Calculated properties

We ran r²SCAN+SOC on a neutral I-on-Mo antisite defect in Mo₃Se₃I [#148] (28-atom supercell) and found that its density of states within about 0.4 eV of the Fermi energy is 0.375 states/eV per atom.